{"compound": "Rb₂CoSe₂ (rubidium cobalt selenide)", "space_group": "Ibam", "system": "neutral Coᵢ defect, 30-atom cell", "method": "DFT (r2SCAN)", "remark": "not the ground state", "net μ_spin per cell [Bohr magnetons]": 19, "maximum atom-resolved spin moment [Bohr magnetons]": 2.443}
{"compound": "La2BiO2", "space_group": "I4/mmm", "method": "r2SCAN+D3(BJ)+SOC", "electronic DOS in a window of about ±0.4 eV centered on the Fermi energy [states/eV per atom]": 0.177}